First-principles data

[PBE] Fe4Sc3Ge4 (Immm): net magnetic moment = 0.00 μB per atom